Simulation summary

formula  symmetry  method  remark  mixing energy relative to NaBeP and NaBeAs in the P4/nmm structure [meV atom⁻¹]
Na2Be2AsP  Imma  HSE  doubtful: it includes the strain energy of another functional's geometry  0.997
Na4Be4As3P  I4mm  LDA (VWN)  doubtful: it includes the strain energy of another functional's geometry  1.430